[r2SCAN] Na4WO5 [I4]: calculated energy gap = 4.10 eV
[r2SCAN+D3(BJ)] hexagonal krypton [#194], pressurized to 8 GPa: hole effective mass (harmonic mean over directions) = 1.077 m₀